Relaxed structures from a DFT study of interstitial H in amorphous In-Si oxide (In:Si = 14:1)

They can include metastable forms and reference structures, such as a clean host or a free molecule. Learned potentials proposed many of the starting structures, and made any amorphous part.

A periodic cell (HIn56O92Si4, charge +1), relaxed in r2SCAN:
153
Lattice="12.577 0 0 0 12.577 0 0 0 12.577" pbc="T T T"
In 10.977 0.406 0.013
In 0.251 3.537 0.193
In 3.184 9.034 0.342
In 4.161 12.225 0.405
O 7.224 1.695 0.614
O 5.004 4.101 0.613
O 3.256 6.655 0.563
In 9.035 2.807 0.704
O 2.245 3.376 0.663
O 7.671 8.671 0.703
O 7.38 11.388 0.696
O 12.328 11.465 0.748
O 11.379 7.32 0.819
O 1.23 8.754 0.813
O 2.486 11.078 0.846
O 7.707 4.489 0.85
In 1.102 6.723 0.877
In 11.802 9.409 0.873
O 12.166 1.79 1.002
O 4.234 1.629 1.092
O 0.285 4.997 1.695
In 5.999 9.957 1.703
O 9.753 0.899 1.778
In 10.745 5.501 1.759
O 9.877 10.272 1.828
In 4.274 5.538 1.992
O 4.323 8.74 2.159
O 8.982 6.466 2.318
O 5.064 11.825 2.302
In 5.951 1.568 2.352
In 8.458 11.948 2.394
In 2.693 2.332 2.482
O 9.802 3.702 2.481
In 8.839 8.468 2.479
In 1.054 11.352 2.48
In 11.238 2.01 2.933
In 7.799 4.933 3.026
O 12.377 9.573 2.956
O 1.507 7.011 3.133
O 2.133 0.423 3.169
O 5.858 6.275 3.225
O 3.241 4.281 3.293
O 7.483 9.961 3.264
O 6.493 3.374 3.367
O 0.615 2.779 3.559
In 2.953 8.448 3.632
O 12.019 12.514 3.566
O 7.27 0.519 3.659
In 1.179 4.893 3.684
O 11.691 5.753 3.925
In 10.859 10.665 3.894
O 4.363 1.603 3.987
In 12.207 7.79 4.114
O 2.275 10.339 4.062
In 3.855 12.019 4.083
O 10.088 8.495 4.224
Si 5.552 6.628 4.813
O 9.283 11.79 4.764
In 0.772 0.97 4.918
O 10.241 2.553 4.874
In 5.145 3.242 5.013
O 8.549 5.525 4.983
O 3.992 7.165 4.952
In 8.488 1.377 5.092
In 7.269 10.668 5.232
O 5.11 10.796 5.225
In 10.547 4.877 5.4
O 6.542 7.706 5.532
O 5.738 5.212 5.632
O 11.818 10.412 5.747
O 1.739 5.251 5.762
In 8.786 7.658 5.814
O 0.916 8.123 5.751
O 2.394 12.299 5.866
O 1.688 2.551 6.039
In 1.367 10.349 6.127
O 7.005 2.491 6.172
O 12.029 0.702 6.565
O 12.166 4.002 6.603
O 10.685 6.828 6.609
O 8.588 9.583 6.609
Si 1.218 3.984 6.653
In 7.531 4.556 6.676
In 2.671 7.042 6.711
In 10.536 11.772 6.682
O 4.283 3.056 6.896
In 3.108 1.362 7.022
In 10.808 2.37 6.998
O 7.014 11.714 6.992
O 9.202 0.901 7.135
O 3.036 9.289 7.131
O 9.559 4.194 7.213
In 4.677 10.786 7.272
In 12.227 8.005 7.514
O 7.984 6.631 7.623
O 4.786 0.333 7.844
In 6.834 1.028 7.845
O 4.235 6.293 7.905
In 6.029 7.33 7.958
O 0.442 9.93 8.081
O 1.814 4.106 8.165
O 5.998 9.432 8.256
In 9.821 6.051 8.462
O 1.392 7.155 8.476
In 7.965 10.442 8.499
In 4.159 4.203 8.626
O 6.424 4.467 8.554
O 2.051 0.762 8.694
O 10.099 11.257 8.706
O 11.06 2.051 9.059
O 10.987 8.158 9.199
In 2.189 9.249 9.214
O 7.699 2.269 9.322
O 3.781 10.802 9.348
In 9.541 0.639 9.639
In 0.481 1.523 9.646
O 11.429 5.454 9.604
O 7.592 12.328 9.553
Si 7.367 3.793 9.706
In 1.115 5.331 9.745
In 3.854 0.369 9.814
In 11.61 10.24 9.78
O 8.789 4.578 9.89
O 4.273 2.479 9.963
O 5.828 7.441 10.098
O 3.208 4.933 10.433
In 5.297 9.682 10.352
In 10.699 3.668 10.487
O 7.594 9.573 10.536
O 0.377 3.348 10.668
O 0.888 9.955 10.729
O 12.125 12.537 10.709
O 3.395 8.454 10.803
H 9.005 5.797 10.926
O 6.548 3.937 11.102
O 9.182 6.758 11.078
In 11.278 7.213 11.148
In 4.179 6.554 11.162
O 5.304 12.465 11.261
O 9.767 2.003 11.444
O 0.612 6.394 11.44
O 2.588 0.636 11.537
In 7.358 7.601 11.517
O 9.39 12.06 11.541
O 10.718 9.382 11.61
In 7.269 0.28 11.67
In 1.217 11.676 11.791
In 3.672 2.843 11.89
In 8.827 10.175 12.206
O 6.022 6.233 12.41
O 4.982 10.005 12.399
O 10.758 4.334 12.503
Si 6.386 4.642 12.544

A periodic cell (HIn56O92Si4, charge +1), relaxed in HSE06:
153
Lattice="12.577 0 0 0 12.577 0 0 0 12.577" pbc="T T T"
In 10.98 0.413 0.033
In 0.241 3.542 0.194
In 3.179 9.053 0.341
In 4.159 12.223 0.42
O 7.243 1.669 0.643
O 2.224 3.311 0.645
O 4.996 4.108 0.585
O 3.258 6.654 0.558
In 9.03 2.801 0.715
O 7.684 8.67 0.691
O 7.395 11.373 0.703
O 11.368 7.328 0.809
O 1.22 8.75 0.762
O 12.331 11.468 0.762
O 7.688 4.475 0.86
In 1.1 6.731 0.853
In 11.803 9.412 0.876
O 2.479 11.082 0.856
O 12.13 1.82 1.011
O 4.246 1.624 1.126
O 0.283 5.016 1.676
In 10.735 5.51 1.742
In 6 9.962 1.697
O 9.76 0.891 1.794
O 9.876 10.265 1.85
In 4.26 5.517 1.974
O 4.312 8.762 2.146
O 8.976 6.469 2.329
O 5.061 11.814 2.307
In 5.967 1.564 2.37
In 8.467 11.943 2.391
In 2.689 2.329 2.488
O 9.805 3.711 2.466
In 8.836 8.471 2.484
In 1.057 11.359 2.493
In 11.236 2.014 2.94
In 7.796 4.929 3.025
O 12.379 9.575 2.954
O 1.498 7.03 3.121
O 2.144 0.424 3.181
O 3.184 4.289 3.232
O 5.823 6.247 3.223
O 7.472 9.95 3.269
O 6.515 3.358 3.386
O 0.606 2.779 3.564
In 2.959 8.439 3.619
O 12.035 12.514 3.573
O 7.296 0.512 3.662
In 1.163 4.9 3.666
O 11.688 5.761 3.921
In 10.869 10.665 3.901
O 4.382 1.599 3.995
In 12.212 7.792 4.107
O 2.286 10.325 4.067
In 3.859 12.02 4.089
O 10.09 8.488 4.23
Si 5.53 6.588 4.814
O 9.296 11.769 4.777
In 0.777 0.978 4.919
O 10.23 2.549 4.864
O 3.979 7.155 4.946
O 8.549 5.521 4.982
In 8.502 1.36 5.101
In 5.204 3.174 5.059
In 7.278 10.679 5.237
O 5.126 10.841 5.254
In 10.543 4.879 5.383
O 6.524 7.651 5.543
O 5.731 5.167 5.615
O 1.727 5.249 5.745
O 11.834 10.456 5.742
In 8.781 7.647 5.817
O 0.899 8.117 5.755
O 2.386 12.301 5.874
O 1.692 2.55 6.045
In 1.368 10.336 6.122
O 7.027 2.478 6.188
O 12.039 0.736 6.562
Si 1.209 3.985 6.639
O 12.158 3.998 6.576
O 10.677 6.827 6.623
O 8.526 9.549 6.613
In 7.526 4.563 6.677
In 2.67 7.034 6.709
In 10.573 11.807 6.687
O 4.283 3.03 6.917
In 3.089 1.354 7.046
In 10.805 2.38 6.997
O 7.051 11.733 6.995
O 9.229 0.903 7.115
O 3.031 9.303 7.138
O 9.553 4.192 7.187
In 4.669 10.791 7.283
In 12.239 7.977 7.525
O 7.979 6.617 7.626
O 4.788 0.331 7.861
In 6.839 1.02 7.858
O 4.263 6.296 7.858
In 6.034 7.354 7.944
O 0.44 9.903 8.066
O 1.789 4.122 8.151
O 5.996 9.449 8.256
In 9.818 6.009 8.437
O 1.404 7.152 8.465
In 7.963 10.457 8.493
In 4.156 4.209 8.621
O 6.424 4.453 8.555
O 2.054 0.794 8.732
O 10.122 11.263 8.703
O 11.048 2.054 9.061
O 11.022 8.158 9.216
In 2.191 9.271 9.209
O 7.709 2.266 9.3
O 3.797 10.809 9.356
O 11.411 5.448 9.596
O 7.619 12.333 9.57
In 9.558 0.632 9.666
In 0.467 1.546 9.652
Si 7.373 3.781 9.697
In 1.112 5.339 9.739
In 3.866 0.376 9.829
In 11.609 10.205 9.764
O 8.789 4.574 9.878
O 4.239 2.497 9.988
O 5.817 7.473 10.092
In 5.29 9.67 10.349
O 3.203 4.996 10.373
In 10.692 3.67 10.498
O 7.598 9.58 10.53
O 0.36 3.36 10.671
O 0.894 10.02 10.691
O 12.139 0.022 10.755
O 3.383 8.467 10.806
H 8.992 5.804 10.888
O 6.577 3.9 11.105
O 9.167 6.756 11.069
In 11.259 7.202 11.149
In 4.174 6.572 11.158
O 5.309 12.521 11.294
O 0.586 6.389 11.429
O 9.759 2.013 11.457
In 7.357 7.61 11.505
O 2.623 0.602 11.561
O 10.723 9.391 11.615
O 9.395 12.066 11.566
In 7.276 0.269 11.693
In 1.209 11.694 11.806
In 3.683 2.786 11.923
In 8.832 10.172 12.197
O 6.034 6.217 12.357
O 4.979 10.016 12.391
O 10.76 4.348 12.497
Si 6.387 4.632 12.527

A periodic cell (HIn56O92Si4, charge -1), relaxed in r2SCAN:
153
Lattice="12.577 0 0 0 12.577 0 0 0 12.577" pbc="T T T"
Si 6.359 4.741 0.02
In 10.999 0.433 0.05
In 0.227 3.57 0.18
In 3.181 9.061 0.326
In 4.192 12.267 0.372
O 7.248 1.726 0.597
O 3.243 6.688 0.568
O 7.371 11.438 0.602
In 9.047 2.847 0.699
O 2.215 3.376 0.654
O 4.975 4.186 0.655
O 7.704 8.668 0.709
O 1.219 8.774 0.736
O 12.35 11.497 0.735
O 11.393 7.334 0.848
O 2.51 11.111 0.844
O 7.683 4.5 0.872
In 1.087 6.745 0.858
In 11.787 9.434 0.893
O 12.182 1.823 1.025
O 4.249 1.679 1.075
In 6.022 9.995 1.645
O 0.28 5.014 1.703
O 9.764 0.921 1.782
In 10.756 5.508 1.786
O 9.881 10.278 1.854
In 4.26 5.62 2.043
O 4.344 8.763 2.141
In 5.97 1.61 2.332
O 9.004 6.46 2.27
O 5.077 11.867 2.273
In 8.434 11.989 2.318
In 2.694 2.363 2.475
O 9.814 3.702 2.484
In 1.082 11.394 2.467
In 8.779 8.47 2.606
O 12.468 9.654 2.923
In 11.238 2.04 2.955
In 7.806 4.972 3.05
O 1.508 7.045 3.098
O 2.155 0.45 3.171
O 7.479 10.189 3.198
O 3.197 4.314 3.263
O 5.829 6.299 3.317
O 6.508 3.394 3.378
O 7.304 0.573 3.642
O 0.627 2.79 3.574
In 2.975 8.464 3.619
O 12.03 12.552 3.555
In 1.166 4.907 3.697
In 10.883 10.685 3.875
O 4.383 1.614 3.974
O 11.711 5.765 3.975
In 12.264 7.831 4.066
O 2.33 10.353 4.066
In 3.883 12.035 4.066
H 7.819 7.94 4.158
O 10.286 8.557 4.199
O 9.319 11.811 4.831
In 0.768 0.979 4.928
O 10.261 2.514 4.88
Si 5.438 6.575 4.907
O 3.845 7.036 4.897
O 8.546 5.468 5
In 8.516 1.376 5.101
In 5.217 3.173 5.063
In 7.308 10.714 5.218
O 5.139 10.833 5.222
In 10.571 4.983 5.514
O 5.706 5.145 5.667
O 11.896 10.501 5.715
O 1.732 5.237 5.779
O 6.21 7.679 5.802
In 8.743 7.656 5.755
O 0.923 8.121 5.753
O 2.403 12.309 5.855
O 1.691 2.537 6.058
In 1.41 10.344 6.127
O 7.03 2.459 6.219
O 12.042 0.747 6.597
O 12.176 3.999 6.616
O 8.572 9.567 6.597
Si 1.221 3.969 6.667
In 7.548 4.558 6.717
O 10.595 6.861 6.697
In 2.648 7.03 6.719
In 10.583 11.801 6.675
O 4.256 3.043 6.899
In 3.12 1.34 7.031
In 10.786 2.4 7.015
O 7.014 11.69 7.014
O 3.089 9.281 7.119
O 9.199 0.913 7.19
O 9.565 4.184 7.22
In 4.74 10.791 7.28
In 12.218 7.976 7.508
O 7.932 6.611 7.592
O 4.818 0.339 7.856
In 6.915 0.996 7.905
O 4.178 6.271 7.943
In 5.978 7.327 7.956
O 0.495 9.906 8.057
O 1.804 4.087 8.185
O 6.017 9.435 8.296
O 6.37 4.399 8.534
O 1.388 7.146 8.477
In 8.005 10.394 8.495
In 4.124 4.205 8.629
O 2.055 0.735 8.698
In 9.657 6.141 8.68
O 10.191 11.195 8.675
O 11.08 2.056 9.068
O 11.09 8.193 9.229
In 2.239 9.258 9.194
O 3.822 10.804 9.355
O 11.419 5.421 9.541
O 7.767 12.281 9.532
In 0.509 1.57 9.634
O 7.301 2.144 9.634
In 9.752 0.504 9.691
In 1.07 5.339 9.743
In 3.877 0.38 9.813
Si 7.244 3.747 9.754
O 8.728 4.367 9.77
In 11.677 10.185 9.783
O 4.2 2.503 9.964
O 5.867 7.405 10.116
In 5.345 9.654 10.364
In 10.629 3.7 10.471
O 3.186 4.951 10.473
O 7.608 9.565 10.535
O 12.12 0.008 10.694
O 0.372 3.365 10.671
O 9.211 6.809 10.73
O 0.966 10.011 10.704
O 3.424 8.447 10.794
O 6.429 4.144 11.106
In 4.216 6.554 11.181
In 11.196 7.187 11.186
O 5.349 12.523 11.233
O 9.772 1.991 11.449
O 2.611 0.646 11.537
O 0.542 6.359 11.455
In 7.492 7.517 11.486
In 7.322 0.398 11.563
O 10.746 9.408 11.627
O 9.454 12.045 11.579
In 1.228 11.713 11.787
In 3.666 2.921 11.889
In 8.825 10.169 12.204
O 4.958 10.063 12.38
O 10.74 4.34 12.506
O 6.032 6.344 12.517

A periodic cell (HIn56O92Si4, charge -1), relaxed in HSE06:
153
Lattice="12.577 0 0 0 12.577 0 0 0 12.577" pbc="T T T"
Si 6.362 4.738 0.005
In 11.001 0.435 0.081
In 0.215 3.573 0.178
In 3.177 9.076 0.328
In 4.19 12.266 0.385
O 7.263 1.702 0.615
O 2.194 3.312 0.637
O 4.968 4.195 0.627
O 3.245 6.688 0.568
O 7.387 11.421 0.613
In 9.043 2.838 0.706
O 7.72 8.663 0.7
O 1.211 8.768 0.684
O 12.357 11.5 0.744
In 1.085 6.751 0.838
O 11.385 7.338 0.838
O 2.502 11.113 0.848
O 7.667 4.487 0.88
In 11.793 9.436 0.891
O 12.143 1.853 1.036
O 4.26 1.677 1.101
In 6.022 9.998 1.642
O 0.277 5.028 1.686
O 9.766 0.906 1.802
In 10.749 5.511 1.768
O 9.885 10.265 1.87
In 4.251 5.6 2.027
O 4.332 8.786 2.134
In 5.984 1.61 2.345
O 9.004 6.457 2.284
O 5.07 11.855 2.274
In 8.44 11.972 2.325
In 2.689 2.357 2.479
O 9.816 3.705 2.466
In 1.089 11.398 2.477
In 8.787 8.467 2.614
O 12.479 9.657 2.914
In 11.233 2.04 2.964
In 7.816 4.96 3.055
O 1.503 7.06 3.085
O 2.168 0.447 3.178
O 3.151 4.32 3.21
O 7.471 10.18 3.204
O 5.795 6.282 3.311
O 6.522 3.385 3.391
O 7.321 0.567 3.638
O 0.624 2.786 3.576
In 2.98 8.457 3.61
O 12.048 12.549 3.559
In 1.148 4.906 3.682
In 10.9 10.68 3.881
O 4.402 1.612 3.981
O 11.713 5.771 3.977
In 12.275 7.832 4.059
O 2.343 10.34 4.074
In 3.889 12.037 4.071
H 7.83 7.947 4.177
O 10.307 8.558 4.198
O 9.328 11.782 4.836
In 0.769 0.982 4.932
O 10.251 2.49 4.864
Si 5.421 6.55 4.904
O 3.835 7.037 4.899
O 8.552 5.467 4.999
In 8.523 1.36 5.098
In 5.255 3.129 5.095
In 7.314 10.712 5.227
O 5.152 10.873 5.247
In 10.576 5.012 5.523
O 5.704 5.117 5.647
O 11.913 10.54 5.714
O 1.72 5.23 5.763
O 6.197 7.646 5.797
In 8.744 7.659 5.765
O 0.912 8.114 5.756
O 2.392 12.314 5.862
O 1.69 2.534 6.065
In 1.412 10.334 6.123
O 7.048 2.455 6.223
O 12.04 0.774 6.591
O 12.167 3.992 6.594
O 8.531 9.551 6.614
Si 1.212 3.967 6.656
In 7.549 4.567 6.712
O 10.589 6.869 6.712
In 2.643 7.02 6.717
In 10.602 11.827 6.675
O 4.253 3.025 6.912
In 3.106 1.334 7.048
In 10.77 2.407 7.005
O 7.027 11.696 7.026
O 3.082 9.3 7.13
O 9.205 0.909 7.152
O 9.561 4.186 7.197
In 4.74 10.799 7.292
In 12.231 7.95 7.516
O 7.928 6.61 7.593
O 4.818 0.34 7.868
In 6.932 0.992 7.905
O 4.193 6.27 7.905
In 5.977 7.338 7.947
O 0.491 9.875 8.047
O 1.783 4.1 8.174
O 6.012 9.442 8.298
O 6.368 4.412 8.528
O 1.393 7.135 8.466
In 7.996 10.411 8.5
In 4.119 4.21 8.625
O 2.06 0.773 8.732
In 9.646 6.131 8.684
O 10.22 11.206 8.676
O 11.063 2.051 9.062
O 11.114 8.172 9.239
In 2.243 9.283 9.189
O 3.837 10.812 9.363
O 11.4 5.411 9.538
O 7.808 12.297 9.549
In 0.492 1.593 9.63
O 7.285 2.15 9.599
In 9.791 0.485 9.735
Si 7.243 3.746 9.736
In 1.062 5.343 9.739
In 3.893 0.392 9.825
O 8.728 4.359 9.752
In 11.675 10.147 9.767
O 4.175 2.522 9.988
O 5.852 7.431 10.113
O 3.182 4.999 10.429
In 5.335 9.645 10.363
In 10.618 3.696 10.474
O 7.606 9.579 10.533
O 12.127 0.075 10.738
O 0.354 3.372 10.672
O 9.199 6.825 10.717
O 0.965 10.075 10.663
O 3.409 8.46 10.796
O 6.455 4.124 11.104
In 4.205 6.57 11.178
In 11.181 7.174 11.19
O 5.356 12.557 11.26
O 0.522 6.351 11.448
O 9.766 1.995 11.462
In 7.485 7.53 11.472
In 7.331 0.377 11.586
O 2.646 0.613 11.555
O 10.751 9.41 11.628
O 9.466 12.042 11.61
In 1.221 11.732 11.796
In 3.676 2.882 11.916
In 8.832 10.16 12.204
O 4.959 10.062 12.376
O 10.738 4.35 12.495
O 6.042 6.335 12.48

A periodic cell (HIn56O92Si4, charge -1), relaxed in r2SCAN:
153
Lattice="12.577 0 0 0 12.577 0 0 0 12.577" pbc="T T T"
In 0.227 3.612 0.151
O 5.034 4.084 0.33
In 3.209 9.114 0.324
In 4.173 12.269 0.433
O 7.151 1.619 0.645
O 2.233 3.457 0.648
O 7.714 8.648 0.685
O 7.458 11.363 0.73
O 12.361 11.474 0.734
In 8.946 2.663 0.766
O 3.433 6.533 0.75
O 2.492 11.114 0.825
O 12.319 1.759 0.892
O 1.318 8.69 0.91
In 11.892 9.401 0.85
O 7.687 4.363 0.982
In 1.303 6.644 0.977
O 11.344 7.371 1.038
O 4.158 1.672 1.141
O 9.815 0.811 1.709
In 6.052 9.969 1.69
O 0.313 4.99 1.758
In 10.769 5.477 1.842
O 9.911 10.225 1.823
In 4.457 5.2 2.08
O 4.309 8.886 2.141
O 10.163 3.538 2.188
O 8.948 6.378 2.318
O 5.112 11.871 2.308
In 5.868 1.594 2.4
In 2.582 2.313 2.461
In 8.888 8.406 2.454
In 1.083 11.328 2.487
In 8.495 11.944 2.47
In 11.365 1.9 2.831
O 5.849 3.712 3.049
O 12.431 9.563 2.953
In 7.646 4.99 3.143
O 2.153 0.387 3.171
O 1.514 6.983 3.203
O 5.882 6.445 3.261
O 7.485 9.893 3.273
O 3.162 4.21 3.39
O 7.344 0.698 3.609
O 0.688 2.712 3.559
In 2.968 8.439 3.582
O 12.072 12.437 3.562
In 1.145 4.853 3.755
H 8.239 3.412 3.911
In 10.879 10.598 3.881
O 11.682 5.733 4.002
O 4.367 1.552 4.088
In 12.236 7.781 4.092
O 2.295 10.321 4.091
In 3.862 12.011 4.095
O 10.126 8.455 4.218
O 9.244 11.672 4.624
O 10.516 2.306 4.743
Si 5.543 6.733 4.848
In 0.724 0.938 4.964
In 8.492 1.797 4.965
In 4.96 3.341 4.99
O 8.529 5.768 5.043
O 3.964 7.208 4.966
In 7.294 10.687 5.228
O 5.132 10.804 5.22
In 10.54 5.045 5.572
O 5.731 5.276 5.6
O 6.475 7.805 5.645
O 1.699 5.252 5.816
O 0.904 8.132 5.774
O 11.793 10.37 5.773
In 8.789 7.734 5.875
O 2.368 12.316 5.874
O 1.567 2.541 6.135
O 6.831 2.567 6.107
In 1.37 10.371 6.152
O 12.027 0.582 6.641
O 8.671 9.674 6.637
In 10.419 11.727 6.629
Si 1.169 4.005 6.735
O 12.119 4.033 6.712
In 7.501 4.638 6.665
In 2.654 7.084 6.722
O 9.405 3.857 6.812
O 10.629 6.855 6.751
O 9.104 0.88 6.932
In 10.823 2.287 6.895
O 4.145 3.157 6.878
In 3.097 1.384 7.01
O 6.945 11.649 7.032
O 3.069 9.322 7.153
In 4.734 10.801 7.287
In 12.218 8.09 7.517
In 6.877 1.043 7.707
O 7.96 6.696 7.674
O 4.785 0.378 7.818
O 4.223 6.309 7.885
In 6.001 7.349 7.986
O 0.508 10.003 8.114
O 1.797 4.158 8.224
O 6.023 9.432 8.299
O 1.405 7.243 8.501
In 4.144 4.248 8.647
O 6.418 4.473 8.554
In 7.99 10.473 8.557
O 2.065 0.802 8.714
O 10.091 11.355 8.718
In 9.739 6.543 8.811
O 11.009 2.09 9.006
O 10.895 8.392 9.058
O 7.785 2.272 9.185
In 2.222 9.276 9.25
O 3.835 10.817 9.388
O 8.924 4.58 9.517
O 7.559 12.368 9.548
In 9.494 0.72 9.639
In 0.429 1.568 9.558
Si 7.507 3.81 9.584
O 11.513 5.62 9.572
In 3.889 0.404 9.799
In 1.128 5.443 9.775
In 11.621 10.269 9.801
O 4.283 2.525 9.946
O 5.847 7.444 10.148
In 10.702 3.805 10.392
O 3.218 5.01 10.445
In 5.335 9.638 10.376
O 0.353 3.375 10.622
O 7.615 9.63 10.567
O 12.144 12.565 10.669
O 0.94 10.004 10.768
O 9.274 6.911 10.856
O 3.432 8.417 10.867
O 6.909 3.903 11.086
O 5.288 0.017 11.302
In 4.266 6.516 11.328
O 2.628 0.692 11.54
O 9.843 2.148 11.487
O 0.723 6.452 11.55
In 11.237 6.879 11.488
In 7.494 7.561 11.473
O 9.389 12.115 11.516
O 10.788 9.404 11.636
In 7.264 0.204 11.69
In 1.235 11.761 11.777
In 3.612 2.831 11.861
In 8.914 10.168 12.237
O 10.978 4.777 12.299
O 6.204 6.184 12.395
O 5.012 10.098 12.391
In 11.021 0.428 12.528
Si 6.516 4.585 12.486

A periodic cell (HIn56O92Si4, charge -1), relaxed in HSE06:
153
Lattice="12.577 0 0 0 12.577 0 0 0 12.577" pbc="T T T"
In 0.212 3.618 0.139
O 5.041 4.071 0.331
In 3.199 9.132 0.321
In 4.162 12.258 0.44
O 2.209 3.407 0.613
O 7.165 1.613 0.664
O 3.458 6.498 0.743
O 7.725 8.647 0.674
O 7.464 11.356 0.741
O 12.365 11.474 0.743
In 8.95 2.667 0.768
O 1.297 8.653 0.826
In 11.89 9.395 0.837
O 2.478 11.106 0.833
O 12.286 1.783 0.896
O 7.678 4.361 0.983
In 1.351 6.623 0.966
O 11.275 7.382 1.021
O 4.151 1.659 1.162
O 9.816 0.811 1.712
O 0.308 5.007 1.744
In 6.049 9.971 1.689
O 9.906 10.226 1.841
In 10.763 5.481 1.863
In 4.468 5.169 2.086
O 4.3 8.882 2.122
O 10.154 3.545 2.191
O 8.943 6.381 2.345
O 5.099 11.857 2.306
In 5.869 1.591 2.402
In 2.552 2.313 2.444
In 8.894 8.409 2.451
In 1.081 11.34 2.497
In 8.507 11.941 2.469
In 11.353 1.908 2.834
O 12.44 9.565 2.933
O 5.844 3.695 3.066
O 2.165 0.393 3.174
In 7.642 4.992 3.151
O 1.524 7.002 3.188
O 3.12 4.202 3.325
O 5.866 6.415 3.277
O 7.468 9.875 3.275
O 7.362 0.704 3.593
O 0.676 2.713 3.557
In 2.991 8.436 3.587
O 12.085 12.441 3.565
In 1.141 4.859 3.741
H 8.233 3.44 3.941
In 10.889 10.591 3.878
O 11.689 5.747 4.005
O 4.408 1.53 4.105
In 12.253 7.791 4.081
O 2.306 10.312 4.092
In 3.867 12.016 4.101
O 10.144 8.453 4.215
O 9.245 11.644 4.617
O 10.496 2.277 4.734
Si 5.532 6.695 4.866
In 0.724 0.95 4.963
In 8.49 1.787 4.959
In 5.027 3.279 5.031
O 3.957 7.191 4.968
O 8.537 5.784 5.06
In 7.302 10.689 5.229
O 5.141 10.832 5.238
In 10.549 5.082 5.585
O 5.74 5.235 5.6
O 6.454 7.761 5.67
O 1.695 5.253 5.797
O 0.896 8.133 5.775
O 11.806 10.42 5.761
In 8.794 7.732 5.885
O 2.353 12.323 5.876
O 1.58 2.544 6.13
O 6.857 2.559 6.124
In 1.375 10.369 6.147
O 12.03 0.623 6.635
O 8.618 9.648 6.636
In 10.449 11.769 6.622
Si 1.17 4.008 6.717
O 12.121 4.028 6.681
In 7.519 4.653 6.679
In 2.658 7.083 6.728
O 9.419 3.882 6.805
O 10.633 6.865 6.764
O 9.111 0.882 6.901
In 10.808 2.303 6.885
O 4.149 3.134 6.894
In 3.08 1.377 7.032
O 6.958 11.66 7.032
O 3.068 9.335 7.158
In 4.742 10.81 7.295
In 12.234 8.084 7.522
In 6.889 1.036 7.716
O 7.964 6.698 7.694
O 4.783 0.378 7.832
O 4.249 6.314 7.851
In 6.009 7.374 7.979
O 0.512 9.992 8.097
O 1.783 4.178 8.207
O 6.021 9.448 8.303
O 1.411 7.246 8.496
In 4.147 4.253 8.641
O 6.427 4.46 8.558
In 7.987 10.489 8.552
O 2.061 0.828 8.74
O 10.097 11.365 8.702
In 9.745 6.564 8.825
O 10.994 2.079 8.998
O 10.893 8.408 9.027
O 7.805 2.273 9.162
In 2.229 9.299 9.241
O 3.85 10.822 9.395
O 8.92 4.588 9.538
In 0.408 1.569 9.562
Si 7.514 3.799 9.585
O 11.501 5.619 9.586
O 7.571 12.377 9.56
In 9.5 0.713 9.663
In 3.893 0.407 9.809
In 1.128 5.444 9.766
In 11.613 10.253 9.787
O 4.243 2.536 9.963
O 5.846 7.476 10.148
In 10.692 3.79 10.384
O 3.226 5.069 10.389
In 5.335 9.638 10.379
O 0.324 3.37 10.614
O 7.613 9.643 10.561
O 12.144 0.018 10.696
O 0.94 10.042 10.726
O 9.287 6.955 10.854
O 3.426 8.429 10.875
O 6.917 3.857 11.089
O 5.288 0.066 11.33
In 4.27 6.531 11.318
O 9.837 2.152 11.491
In 11.224 6.79 11.527
In 7.498 7.568 11.466
O 9.375 12.135 11.536
O 2.644 0.647 11.554
O 0.702 6.365 11.574
O 10.788 9.48 11.637
In 7.261 0.202 11.713
In 1.221 11.759 11.784
In 3.633 2.785 11.89
In 8.909 10.175 12.229
O 10.948 4.747 12.311
O 6.216 6.159 12.335
O 5.005 10.112 12.39
In 11.02 0.426 12.543
Si 6.519 4.566 12.474
